{"compound": "α-cristobalite SiO2 (101) with silanol number αOH = 4.9 nm⁻² (single silanols)", "system": "C atom (in C8H21HfO4; bonded to 3 H and C; C-C 1.51 Å; one of 2 alike) of reacted Hf(OEt)4 (turned into C8H21HfO4 (with H from the slab, on O)), adsorption density 0.61 nm⁻²", "method": "PBEsol ΔSCF on r2SCAN+rVV10 geometries", "remark": "its lab check passed, but had no case like this; other products may be lower", "core-level C 1s binding energy (from the vacuum level of the adsorbate-free surface, calibrated to one measured line) [eV]": 290.37}
{"compound": "a-InGaZnO4 (cooling rate 270 K/ps)", "system": "Ga atom (bonded to 4 O; 3.18 Å from the defect) at interstitial H (charge -1; as H on metal; nearest metals Ga at 1.6 Å, Zn at 2.5 Å, Zn at 2.8 Å, Ga at 3.1 Å and Ga at 3.2 Å)", "method": "LAK on r2SCAN geometries", "remark": "such values missed their lab check; a learned potential made the glass; usually not the lowest form at this charge", "quadrupole coupling C_Q of ⁷¹Ga [MHz]": -24.3}
{"compound": "Si-N bond-breaking reaction in wet etching of silicon nitride by aqueous F⁻ (cluster model Si(OH)3-NH2)", "system": "4 extra explicit H2O, [etchant] = 1 M, associative pathway", "method": "PBE0-D3(BJ)/SMD//B3LYP-D4", "remark": "this method missed its lab check", "Gibbs energy of the third intermediate relative to the separated reactants (adduct, 25 °C) [kJ/mol]": 4.5, "Gibbs energy of the fourth transition state relative to the separated reactants (Si-N breaks, 25 °C) [kJ/mol]": 13.8, "Gibbs energy of the product complex relative to the separated reactants (25 °C) [kJ/mol]": -34.0}
{"compound": "the reaction cyclo[C(CCH)CCHCHCH]* + O* → cyclo[C(CCH)CCCHCH]* + OH* on Ir(211)", "method": "harmonic transition-state theory on RPBE//rev-vdW-DF2", "remark": "the barrier may be too low, as DFT didn't follow the whole path", "log10 of the forward rate constant in s⁻¹ (200 °C, per site at unit coverages)": -8.3, "log10 of the forward rate constant in s⁻¹ (300 °C, per site at unit coverages)": -4.6, "log10 of the forward rate constant in s⁻¹ (400 °C, per site at unit coverages)": -2.0, "log10 of the backward rate constant in s⁻¹ (300 °C, per site at unit coverages)": -3.8}
{"compound": "antipolar orthorhombic HfO2 (space group Pbca) with substitutional scandium at 6.25% of cation sites, charge-compensating vacancies at 1.56% of O sites and uncompensated vacancies at another 3.12% of O sites", "system": "0 GPa, Hf30Sc2O61 quasirandom supercell, single configuration", "method": "r2SCAN+rVV10", "mean Bader charge of Sc [e]": 2.08, "mean Bader charge of Hf [e]": 2.65, "mean Bader charge of O [e]": -1.37}
{"compound": "aqueous conversion of [VO2(C3H2O4)(H2O)]⁻ (distorted trigonal bipyramidal, singlet, ligand bound by 2 carboxyl O) to [VO2(C3H3O4)(OH)]⁻ (tetrahedral, singlet, ligand bound by 1 carboxyl O, protonated at carboxyl O)", "system": "balanced by liquid water; ligand, in any protonation state: malonate", "method": "ωB97M-V/SMD//B3LYP-D4 with no outer waters", "remark": "not checked against measurements", "standard Gibbs energy change at 25 °C [kJ/mol]": -0.2}
{"compound": "Ge substituting for one Si atom in the outermost atomic layer of Si-terminated IrSi(011)", "system": "axes chosen so that b < a < c", "method": "r2SCAN+rVV10 on rescaled rev-vdW-DF2 geometries", "remark": "the same calculation in rev-vdW-DF2 missed its lab check on pure metals", "substitution energy (Ge taken from solid Ge, Si returned to solid Si) [eV]": 0.34, "segregation energy (from the like site 4.5 Å deep, negative if this site is favored) [eV]": -0.51}
{"compound": "gas-phase reaction AlH2(NEt2) → AlH + HNEt2", "method": "PBE0-D3(BJ)", "remark": "not checked against measurements", "reaction enthalpy at 298 K [kJ/mol]": 207.0, "reaction entropy at 298 K and 1 bar [J/(mol K)]": 146}